TiMoAl4 (C2/m), (001) surface, 12.1 Å film; r²SCAN; density of electronic states g(E) within roughly 0.2 eV on either side of the Fermi level 0.373 states/eV per atom